[RPBE] Rh2Si (space group Pnma), jump of one host Rh atom into a neighboring Rh vacancy, 2.81 Å jump with fractional vector 0.32, -0.5, 0.14, from the 4c Rh site whose nearest neighbor is Si at 2.39 Å to an equivalent one (remark: not checked against measurements): saddle-point energy relative to the initial state = 1.79 eV
[RPBE] cubic Au (space group Fm-3m), vacancy-mediated jump of one Mo solute atom into an adjacent vacant Au site, jump vector (0, 0.5, 0.5) in fractional coordinates, jump length 2.92 Å (remark: not checked against measurements; sensitive to the k-points; not relaxed in its magnetic state; may depend on the cell's size): saddle-point energy relative to the initial state = 0.96 eV
[RPBE] Al2Sc (space group Fd-3m), jump of one host Sc atom into a neighboring Sc vacancy, 3.27 Å jump with fractional vector 0.25, 0.25, 0.25 (remark: not checked against measurements): saddle-point energy relative to the initial state = 0.83 eV
[RPBE] tetragonal Si3 W5 (space group I4/mcm), vacancy-mediated W self-diffusion jump, W(16k) → W(4b) hop, distance 3.02 Å, jump vector (0.08, 0.28, -0.25) in fractional coordinates (remark: not checked against measurements): saddle-point energy relative to the initial state = 3.63 eV, backward hop barrier = 2.84 eV
[r2SCAN] ZrAl (space group Cmcm), jump of one host Zr atom into a neighboring Zr vacancy, 3.36 Å jump with fractional vector 0.5, -0.18, 0.5 (remark: not checked against measurements): saddle-point energy relative to the initial state = 1.59 eV
[r2SCAN] tetragonal Mo1 Si2 (space group I4/mmm), vacancy-mediated Si self-diffusion jump, jump vector (-0.5, -0.5, -0.17) in fractional coordinates, jump length 2.63 Å (remark: not checked against measurements): saddle-point energy relative to the initial state = 0.57 eV
[RPBE] tetragonal Al1 Re2 (space group I4/mmm), vacancy-mediated Re self-diffusion jump, jump vector (-0.5, 0.5, -0.16) in fractional coordinates, jump length 2.62 Å (remark: not checked against measurements; not relaxed in its magnetic state): saddle-point energy relative to the initial state = 1.94 eV
[r2SCAN] trigonal Al3 Pd2 (space group P-3m1), vacancy-mediated Al self-diffusion jump, diffusion step of 2.86 Å between crystallographically equivalent Al sites, Wyckoff position 2d, displacement 0.33, 0.67, -0.29 in lattice coordinates (remark: not checked against measurements): saddle-point energy relative to the initial state = 0.78 eV
[r2SCAN] cubic Ta (space group Im-3m), vacancy-mediated jump of one Ir solute atom into an adjacent vacant Ta site, jump vector (0.5, 0.5, 0.5) in fractional coordinates, jump length 2.86 Å (remark: not checked against measurements): saddle-point energy relative to the initial state = 1.56 eV
[RPBE] tetragonal Si1 Zr2 (space group I4/mcm), vacancy-mediated Zr self-diffusion jump, jump vector (0.18, 0.18, -0.5) in fractional coordinates, jump length 3.17 Å (remark: not checked against measurements; not relaxed in its magnetic state): saddle-point energy relative to the initial state = 1.56 eV
[PBEsol] monoclinic Al8 Mo3 (space group C2/m), vacancy-mediated Al self-diffusion jump, Al(4i, NN Al at 2.65 Å) → Al(4i, NN Al at 2.68 Å), jump distance 2.69 Å, fractional displacement (0.04, -0.5, -0.19), cell angle β = 101° (remark: not checked against measurements): saddle-point energy relative to the initial state = 0.47 eV, backward hop barrier = 0.66 eV
[r2SCAN] cubic Al (space group Fm-3m), vacancy-mediated jump of one Cr solute atom into an adjacent vacant Al site, jump vector (0, 0.5, 0.5) in fractional coordinates, jump length 2.83 Å (remark: not checked against measurements): saddle-point energy relative to the initial state = 1.16 eV